Calculated properties

Within DFT-r2SCAN, cubic AlFeCrV (space group F4̄3m, cubic) is found to have a CIE 1976 lightness of 79, an a* coordinate in CIELAB color space of -1, a yellowness (b*) of 1 and a metric chroma C*ab of 2.
Mg4Se3S (space group R3m) was studied in r2SCAN + SOC, where its spin-splitting energy ΔE (VB) equals 0.00 meV and its spin splitting of the conduction band equals 0.00 meV.